{"compound": "Ge hopping along the Rh/TiN coincidence interface (Rh(111) ∥ TiN(111), Ti-terminated)", "system": "16:13 surface unit cells, twist angle 13.9°, in-plane strain in TiN of -0.4% and -0.4%", "method": "r²SCAN", "remark": "this method missed its lab check; an idealized interface", "energy of substitutional Ge above the most favourable Ge configuration there [eV]": 0.00}